Relaxed structures from a DFT study of interstitial Ag at the 90° Shockley partial in Si (Fd-3m)

They can include metastable forms and reference structures, such as a clean host or a free molecule. Learned potentials proposed many of the starting structures, and made any amorphous part.

The defect in the dipole's cell (AgSi576, charge -1), relaxed in r2SCAN:
577
Lattice="18.8433 -18.9121 -0.0004 21.0148 18.9121 -0.0003 0 0 15.3992" pbc="T T T"
Si 16.448 -13.009 0.037
Si 23.083 -12.989 0.045
Si 18.663 -12.211 0.036
Si 25.254 -12.15 0.043
Si 11.922 -9.871 0.025
Si 18.632 -9.852 -0.001
Si 25.226 -9.815 0
Si 7.473 -6.656 0.043
Si 9.705 -5.794 0.042
Si 31.819 -2.877 0.015
Si 32.93 6.637 0.029
Si 26.247 9.058 0.002
Si 28.486 9.859 0.023
Si 15.182 12.164 0.009
Si 21.761 12.206 0.027
Si 17.376 12.948 0.001
Si 23.975 12.997 0.039
Si 17.323 15.28 0.016
Si 21.01 -16.153 0.088
Si 16.541 -15.368 0.074
Si 9.698 -3.377 0.064
Si 5.078 -2.748 0.097
Si 38.066 -0.392 0.093
Si 35.85 0.383 0.107
Si 35.347 2.712 0.072
Si 8.644 2.9 0.129
Si 4.341 3.57 0.096
Si 23.885 15.357 0.075
Si 19.471 16.153 0.055
Si 4.754 -0.391 0.248
Si 2.502 0.402 0.17
Si 9.094 0.622 0.526
Si 11.358 0.63 1.427
Si 15.73 -0.401 1.703
Si 19.88 -3.555 1.848
Si 13.145 -3.481 1.826
Si 15.442 -2.748 1.829
Si 22.112 -2.744 1.849
Si 22.338 -0.388 1.807
Si 28.703 -0.409 1.775
Si 17.987 0.39 1.776
Si 24.572 0.413 1.789
Si 18.27 2.739 1.829
Si 11.771 2.913 1.788
Si 20.505 3.543 1.848
Si 13.984 3.598 1.811
Si 15.263 -9.89 1.923
Si 21.946 -9.841 1.924
Si 28.517 -9.793 1.877
Si 17.499 -9.087 1.917
Si 10.806 -9.038 1.949
Si 24.142 -9.025 1.92
Si 30.732 -6.793 1.879
Si 17.54 -6.717 1.881
Si 24.165 -6.678 1.889
Si 32.914 -5.998 1.937
Si 13.08 -5.863 1.878
Si 19.773 -5.917 1.88
Si 26.371 -5.889 1.875
Si 26.448 -3.54 1.858
Si 28.663 -2.787 1.864
Si 24.926 2.754 1.861
Si 27.222 3.497 1.868
Si 14.048 5.937 1.85
Si 20.622 5.901 1.878
Si 27.31 5.872 1.901
Si 29.573 6.631 1.942
Si 16.254 6.702 1.871
Si 22.853 6.698 1.89
Si 9.682 6.803 1.868
Si 16.281 9.046 1.904
Si 29.597 9.032 1.949
Si 22.895 9.06 1.919
Si 11.902 9.806 1.877
Si 18.483 9.839 1.914
Si 25.126 9.848 1.931
Si 18.457 12.189 1.946
Si 17.696 -16.157 1.999
Si 19.891 -15.355 2.005
Si 19.785 -12.999 1.964
Si 15.263 -12.279 1.951
Si 21.982 -12.197 1.963
Si 10.824 -6.631 1.954
Si 6.32 -5.886 1.974
Si 32.942 -3.662 1.967
Si 6.254 -3.515 2.01
Si 35.156 -2.882 1.978
Si 8.473 -2.651 2.024
Ag 32.692 -1.04 2.032
Si 35.012 -0.554 2.038
Si 31.666 2.698 1.955
Si 5.44 2.769 2.031
Si 34.05 3.348 1.974
Si 7.565 3.664 2.042
Si 34.037 5.775 1.957
Si 7.505 5.996 1.972
Si 25.109 12.217 1.96
Si 20.65 12.996 1.957
Si 20.557 15.352 1.992
Si 22.751 16.148 2.008
Si 1.435 -0.402 2.089
Si 39.045 0.397 2.068
Si 30.849 0.481 2.051
Si 5.821 0.423 2.196
Si 8.096 -0.312 2.385
Si 12.37 -0.307 3.424
Si 14.659 0.403 3.603
Si 12.025 -2.65 3.743
Si 19.048 -0.406 3.716
Si 21.29 0.405 3.743
Si 27.715 0.368 3.715
Si 14.987 2.748 3.729
Si 10.769 3.763 3.739
Si 18.624 -9.86 3.846
Si 25.223 -9.82 3.847
Si 14.156 -9.069 3.842
Si 20.839 -9.061 3.843
Si 27.419 -9.04 3.804
Si 14.19 -6.685 3.806
Si 20.867 -6.704 3.81
Si 27.419 -6.719 3.795
Si 29.638 -6.038 3.787
Si 16.442 -5.915 3.801
Si 23.078 -5.898 3.81
Si 29.65 -3.729 3.768
Si 16.541 -3.55 3.761
Si 23.17 -3.545 3.781
Si 18.8 -2.76 3.77
Si 25.382 -2.751 3.779
Si 25.519 -0.395 3.756
Si 28.281 2.687 3.827
Si 21.581 2.755 3.777
Si 17.209 3.535 3.758
Si 23.837 3.552 3.791
Si 17.317 5.891 3.792
Si 23.953 5.913 3.817
Si 10.775 6.068 3.781
Si 12.995 6.742 3.781
Si 19.534 6.689 3.807
Si 26.206 6.685 3.831
Si 19.574 9.045 3.837
Si 13 9.062 3.803
Si 15.197 9.838 3.831
Si 21.787 9.845 3.848
Si 21.011 -16.155 3.936
Si 16.524 -15.379 3.904
Si 16.436 -13.018 3.878
Si 23.082 -12.991 3.893
Si 18.653 -12.22 3.879
Si 25.253 -12.153 3.891
Si 11.919 -9.876 3.868
Si 7.474 -6.657 3.894
Si 9.706 -5.794 3.891
Si 9.7 -3.377 3.914
Si 31.778 -2.849 3.929
Si 5.08 -2.749 3.947
Si 35.323 2.702 3.901
Si 30.621 3.425 3.932
Si 4.341 3.569 3.945
Si 30.668 5.823 3.903
Si 32.923 6.629 3.879
Si 26.246 9.062 3.856
Si 28.487 9.858 3.877
Si 15.172 12.174 3.868
Si 21.762 12.204 3.878
Si 17.366 12.956 3.891
Si 23.976 12.995 3.891
Si 17.304 15.29 3.945
Si 23.887 15.355 3.926
Si 19.454 16.155 3.93
Si 37.991 -0.397 4.017
Si 2.509 0.402 4.017
Si 35.734 0.363 4.027
Si 8.645 2.9 3.979
Si 4.759 -0.392 4.095
Si 31.106 -0.566 4.287
Si 9.096 0.622 4.375
Si 11.358 0.631 5.277
Si 28.941 -0.64 5.403
Si 15.729 -0.401 5.557
Si 17.985 0.389 5.636
Si 11.77 2.913 5.639
Si 28.518 -9.786 5.727
Si 30.733 -6.772 5.722
Si 17.55 -6.703 5.732
Si 24.149 -6.703 5.737
Si 13.082 -5.864 5.727
Si 19.781 -5.91 5.733
Si 26.352 -5.937 5.721
Si 19.884 -3.551 5.703
Si 26.403 -3.606 5.7
Si 13.146 -3.482 5.676
Si 28.613 -2.929 5.683
Si 15.443 -2.749 5.68
Si 22.116 -2.744 5.71
Si 22.327 -0.389 5.69
Si 24.552 0.42 5.7
Si 18.269 2.739 5.683
Si 24.917 2.76 5.727
Si 20.504 3.543 5.706
Si 13.983 3.598 5.662
Si 14.046 5.937 5.703
Si 20.621 5.901 5.732
Si 16.252 6.702 5.719
Si 22.853 6.698 5.747
Si 9.683 6.808 5.717
Si 11.901 9.822 5.724
Si 17.689 -16.154 5.839
Si 19.885 -15.355 5.848
Si 13.08 -13.035 5.806
Si 19.779 -13.001 5.81
Si 15.308 -12.225 5.799
Si 21.976 -12.203 5.811
Si 15.286 -9.854 5.771
Si 21.938 -9.851 5.773
Si 17.517 -9.066 5.766
Si 10.809 -9.04 5.798
Si 24.133 -9.043 5.769
Si 10.826 -6.633 5.803
Si 32.911 -5.96 5.787
Si 6.322 -5.887 5.825
Si 32.866 -3.622 5.841
Si 35.008 -2.771 5.835
Si 31.931 2.674 5.833
Si 27.209 3.515 5.753
Si 34.168 3.505 5.824
Si 27.306 5.886 5.766
Si 7.506 5.999 5.822
Si 29.566 6.65 5.82
Si 16.28 9.045 5.751
Si 29.595 9.045 5.81
Si 22.895 9.06 5.772
Si 18.484 9.831 5.77
Si 25.126 9.847 5.786
Si 18.459 12.177 5.808
Si 25.111 12.217 5.812
Si 20.651 12.994 5.807
Si 20.564 15.35 5.843
Si 6.256 -3.515 5.86
Si 8.475 -2.651 5.874
Si 1.457 -0.401 5.938
Si 34.601 -0.428 5.937
Si 39.078 0.408 5.916
Si 5.442 2.77 5.88
Si 7.567 3.667 5.891
Si 22.757 16.148 5.859
Si 5.825 0.424 6.043
Si 32.292 0.326 6.081
Si 8.099 -0.311 6.233
Si 12.367 -0.307 7.273
Si 28.036 0.302 7.426
Si 25.733 -0.394 7.54
Si 14.654 0.403 7.454
Si 27.423 -6.719 7.65
Si 29.644 -6.04 7.645
Si 29.651 -3.736 7.625
Si 16.543 -3.547 7.614
Si 23.197 -3.532 7.634
Si 18.802 -2.758 7.625
Si 12.025 -2.651 7.592
Si 25.42 -2.74 7.624
Si 19.048 -0.405 7.579
Si 21.291 0.404 7.617
Si 14.984 2.748 7.58
Si 28.38 2.656 7.631
Si 21.582 2.754 7.634
Si 17.204 3.536 7.607
Si 10.769 3.765 7.589
Si 17.314 5.892 7.641
Si 10.775 6.072 7.631
Si 12.993 6.751 7.631
Si 16.453 -12.997 7.729
Si 23.082 -12.99 7.742
Si 18.667 -12.208 7.73
Si 25.253 -12.152 7.741
Si 11.925 -9.861 7.722
Si 18.634 -9.848 7.697
Si 25.224 -9.819 7.698
Si 14.164 -9.058 7.693
Si 20.849 -9.052 7.694
Si 27.42 -9.04 7.658
Si 7.475 -6.652 7.747
Si 14.193 -6.677 7.658
Si 20.88 -6.693 7.662
Si 16.446 -5.91 7.653
Si 23.094 -5.888 7.66
Si 9.707 -5.795 7.741
Si 30.719 3.382 7.744
Si 23.839 3.552 7.656
Si 30.707 5.797 7.734
Si 23.954 5.913 7.674
Si 19.531 6.687 7.659
Si 26.207 6.685 7.695
Si 32.944 6.652 7.731
Si 19.573 9.042 7.69
Si 12.997 9.073 7.652
Si 26.248 9.062 7.712
Si 15.196 9.842 7.674
Si 21.785 9.847 7.698
Si 28.486 9.865 7.734
Si 15.169 12.176 7.705
Si 21.763 12.206 7.727
Si 17.35 12.994 7.719
Si 23.977 12.997 7.74
Si 21.011 -16.152 7.782
Si 16.555 -15.357 7.758
Si 9.701 -3.378 7.763
Si 31.787 -2.872 7.782
Si 5.084 -2.746 7.796
Si 37.976 -0.398 7.812
Si 35.716 0.392 7.824
Si 35.358 2.748 7.758
Si 8.645 2.903 7.829
Si 4.342 3.57 7.793
Si 17.263 15.347 7.756
Si 23.891 15.356 7.776
Si 19.44 16.155 7.763
Si 4.77 -0.389 7.945
Si 2.524 0.407 7.863
Si 31.351 -0.587 8.132
Si 9.098 0.625 8.224
Si 11.358 0.632 9.126
Si 29.138 -0.585 9.281
Si 15.72 -0.401 9.408
Si 13.144 -3.48 9.527
Si 28.676 -2.872 9.54
Si 15.441 -2.748 9.531
Si 22.422 -0.39 9.514
Si 17.973 0.392 9.486
Si 24.699 0.395 9.505
Si 18.263 2.74 9.532
Si 11.77 2.915 9.489
Si 13.981 3.603 9.512
Si 15.294 -9.843 9.623
Si 21.949 -9.84 9.624
Si 28.519 -9.785 9.58
Si 17.525 -9.058 9.617
Si 10.812 -9.034 9.65
Si 24.145 -9.028 9.62
Si 30.737 -6.768 9.583
Si 17.558 -6.695 9.583
Si 24.171 -6.683 9.589
Si 32.926 -5.978 9.638
Si 13.082 -5.862 9.579
Si 19.791 -5.902 9.583
Si 26.377 -5.902 9.574
Si 26.453 -3.561 9.554
Si 19.9 -3.544 9.552
Si 22.138 -2.738 9.558
Si 24.968 2.744 9.561
Si 20.497 3.543 9.554
Si 27.274 3.465 9.577
Si 14.044 5.943 9.552
Si 20.619 5.899 9.579
Si 27.333 5.851 9.603
Si 16.251 6.705 9.567
Si 22.847 6.702 9.594
Si 9.683 6.81 9.569
Si 16.278 9.048 9.596
Si 22.894 9.063 9.62
Si 11.902 9.826 9.579
Si 18.478 9.846 9.61
Si 25.124 9.854 9.634
Si 18.449 12.199 9.638
Si 17.703 -16.146 9.69
Si 19.897 -15.349 9.699
Si 13.096 -13.022 9.659
Si 19.788 -12.993 9.661
Si 15.321 -12.213 9.651
Si 21.985 -12.195 9.661
Si 10.826 -6.629 9.655
Si 6.321 -5.879 9.673
Si 32.879 -3.65 9.684
Si 6.258 -3.51 9.708
Si 35.014 -2.765 9.685
Si 8.477 -2.65 9.723
Si 39.061 0.408 9.727
Si 31.971 2.66 9.686
Si 5.441 2.772 9.73
Si 34.19 3.52 9.679
Si 7.566 3.669 9.742
Si 7.506 6 9.673
Si 29.59 6.629 9.652
Si 29.604 9.033 9.652
Si 25.111 12.221 9.66
Si 20.647 12.998 9.652
Si 20.555 15.354 9.683
Si 22.751 16.15 9.7
Si 1.447 -0.399 9.764
Si 34.707 -0.406 9.783
Si 32.45 0.329 9.938
Si 5.834 0.427 9.893
Si 8.104 -0.31 10.083
Si 12.362 -0.306 11.125
Si 14.649 0.404 11.304
Si 12.023 -2.65 11.443
Si 19.065 -0.404 11.407
Si 25.812 -0.379 11.415
Si 28.175 0.27 11.386
Si 21.319 0.401 11.425
Si 14.983 2.748 11.429
Si 10.768 3.764 11.44
Si 18.64 -9.842 11.547
Si 25.229 -9.812 11.55
Si 14.167 -9.055 11.544
Si 20.855 -9.045 11.544
Si 27.425 -9.027 11.509
Si 14.195 -6.674 11.508
Si 20.889 -6.687 11.512
Si 27.434 -6.703 11.503
Si 29.652 -6.008 11.502
Si 16.449 -5.908 11.502
Si 23.104 -5.878 11.51
Si 29.681 -3.697 11.496
Si 16.546 -3.545 11.461
Si 23.219 -3.522 11.484
Si 18.806 -2.756 11.469
Si 25.444 -2.719 11.478
Si 28.405 2.642 11.496
Si 21.591 2.753 11.469
Si 17.203 3.538 11.457
Si 23.849 3.546 11.476
Si 17.313 5.895 11.489
Si 23.957 5.909 11.509
Si 10.774 6.071 11.482
Si 19.53 6.689 11.502
Si 26.21 6.68 11.518
Si 12.991 6.753 11.483
Si 19.573 9.043 11.526
Si 12.996 9.076 11.506
Si 26.248 9.06 11.55
Si 15.2 9.832 11.526
Si 21.784 9.848 11.545
Si 21.011 -16.15 11.635
Si 16.567 -15.35 11.612
Si 16.462 -12.991 11.582
Si 23.084 -12.986 11.594
Si 18.675 -12.201 11.582
Si 25.255 -12.147 11.592
Si 11.929 -9.857 11.572
Si 7.473 -6.65 11.591
Si 9.706 -5.794 11.592
Si 9.699 -3.377 11.615
Si 31.83 -2.856 11.615
Si 5.083 -2.746 11.642
Si 35.376 2.754 11.611
Si 30.736 3.381 11.585
Si 4.342 3.573 11.645
Si 30.717 5.795 11.578
Si 32.951 6.657 11.583
Si 28.485 9.868 11.568
Si 15.178 12.163 11.557
Si 21.762 12.207 11.572
Si 17.356 12.988 11.567
Si 23.976 12.999 11.587
Si 17.274 15.34 11.599
Si 23.891 15.357 11.618
Si 19.449 16.154 11.612
Si 38.034 -0.393 11.659
Si 2.52 0.408 11.696
Si 35.804 0.407 11.668
Si 8.643 2.902 11.68
Si 4.766 -0.388 11.784
Si 31.453 -0.555 11.889
Si 9.093 0.624 12.079
Si 11.354 0.631 12.979
Si 15.729 -0.4 13.25
Si 22.39 -0.387 13.346
Si 17.986 0.391 13.321
Si 24.644 0.406 13.312
Si 11.769 2.913 13.339
Si 28.519 -9.782 13.43
Si 30.734 -6.753 13.44
Si 17.558 -6.695 13.432
Si 24.174 -6.678 13.44
Si 13.082 -5.863 13.429
Si 19.79 -5.902 13.43
Si 26.379 -5.892 13.426
Si 13.145 -3.481 13.376
Si 19.898 -3.544 13.398
Si 26.465 -3.549 13.41
Si 28.689 -2.851 13.421
Si 15.442 -2.747 13.378
Si 22.134 -2.737 13.399
Si 29.259 -0.578 13.352
Si 18.27 2.741 13.377
Si 24.943 2.752 13.396
Si 20.506 3.544 13.395
Si 27.234 3.495 13.39
Si 13.982 3.599 13.361
Si 14.046 5.937 13.4
Si 20.621 5.903 13.425
Si 27.316 5.872 13.437
Si 16.252 6.702 13.419
Si 22.853 6.698 13.437
Si 9.683 6.812 13.419
Si 16.281 9.044 13.449
Si 11.899 9.837 13.432
Si 17.698 -16.148 13.548
Si 13.102 -13.017 13.511
Si 19.787 -12.993 13.515
Si 15.324 -12.211 13.504
Si 21.984 -12.193 13.514
Si 15.295 -9.843 13.474
Si 21.949 -9.838 13.475
Si 17.525 -9.058 13.468
Si 10.81 -9.037 13.5
Si 24.145 -9.024 13.47
Si 10.826 -6.631 13.505
Si 32.932 -5.989 13.487
Si 6.319 -5.885 13.523
Si 32.9 -3.666 13.512
Si 35.036 -2.785 13.534
Si 31.986 2.682 13.522
Si 34.202 3.528 13.533
Si 7.506 6.001 13.523
Si 29.57 6.655 13.471
Si 29.596 9.048 13.489
Si 22.894 9.06 13.467
Si 18.486 9.829 13.453
Si 25.126 9.847 13.479
Si 18.464 12.174 13.475
Si 25.109 12.218 13.509
Si 20.654 12.994 13.5
Si 20.57 15.35 13.528
Si 22.762 16.15 13.546
Si 19.893 -15.349 13.555
Si 6.252 -3.513 13.559
Si 8.471 -2.65 13.574
Si 1.476 -0.398 13.612
Si 34.802 -0.423 13.602
Si 39.108 0.415 13.574
Si 5.439 2.771 13.581
Si 7.566 3.668 13.592
Si 5.814 0.424 13.745
Si 32.607 0.382 13.651
Si 8.091 -0.311 13.935
Si 12.368 -0.307 14.973
Si 27.911 0.343 15.125
Si 31.224 -0.585 15.223
Si 14.658 0.403 15.151
Si 16.543 -3.549 15.31
Si 23.197 -3.53 15.332
Si 18.801 -2.758 15.315
Si 12.024 -2.65 15.292
Si 25.415 -2.725 15.322
Si 19.055 -0.405 15.254
Si 25.653 -0.373 15.256
Si 21.301 0.404 15.268
Si 14.987 2.748 15.277
Si 28.312 2.683 15.319
Si 21.586 2.754 15.319
Si 17.209 3.536 15.305
Si 23.845 3.547 15.327
Si 10.768 3.763 15.289
Si 17.317 5.893 15.341
Si 10.775 6.068 15.33
Si 12.994 6.746 15.329
Si 13 9.066 15.349
Si 14.159 -9.065 15.394
Si 20.847 -9.052 15.395
Si 27.42 -9.032 15.359
Si 14.191 -6.682 15.359
Si 20.879 -6.694 15.361
Si 27.424 -6.708 15.354
Si 29.639 -6.015 15.369
Si 16.443 -5.913 15.351
Si 23.092 -5.884 15.359
Si 29.666 -3.702 15.368
Si 30.636 3.437 15.362
Si 30.678 5.83 15.392
Si 23.956 5.909 15.36
Si 19.533 6.69 15.354
Si 26.209 6.679 15.371
Si 19.573 9.047 15.383
Si 15.201 9.831 15.38
Si 21.786 9.846 15.396
